Computed values

Formula  Space group  Theory  Atomisation energy per atom [eV/atom]
BaC2  C2/c  AFQMC  5.777